Simulation summary

| formula | space group | case | theory | result |
|---|---|---|---|---|
| cubic AlNi₂Mg | Fm3̄m, No. 225 | (110) slab, film thickness 4.1 Å | HISS | workfunction 3.80 eV |
| monoclinic WNbTa₂Si₈ | P2/m, No. 10 | substitutional vanadium impurity at the Ta site (site 2 of 2), 1 of 8 replaced | PBEsol | energy of substitution 0.16 eV |